Simulation summary

crystal & space group & case & functional & remark & isotropic part of the ¹⁷O hyperfine tensor [MHz] & ¹⁷O anisotropic HFCC A_aniso (A∥ = A_iso + 2A_aniso) [MHz] & eQV_zz/h at the ¹⁷O nucleus [MHz] & atomic spin population (Voronoi partitioning) [electrons] \\
\hline
α-quartz SiO2 & P3221 & B on Si's site next to Ge on Si's site, charge +1, spin 1, about C1 symmetry, nucleus: O with 1 B at 1.45 Å and 1 Si at 1.68 Å, 2.36 Å from the atom with the most spin & DD-PBE0 on HSE06 geometries & HSE06, which gave the structure, may spread the hole too far & -26.5 & -46.5 & 9.60 & 0.566 \\